Ag2CoAl3 [P3m1, no. 156]; PBEsol; theoretical electronic band gap 0.00 eV